Simulation summary

Calculations on Co₂Cs₃F₉ (No. 194) with PBE+U yield a calculated k-mesh bandgap (can be wider than the actual bandgap, values under 0.1 eV given as 0) of 1.85 eV.

With revTPSS, we obtain for In₂CaSi₂ (No. 99) (remark: doubtful: it includes the strain energy of another functional's geometry) an enthalpy of formation of 0.03 eV/atom.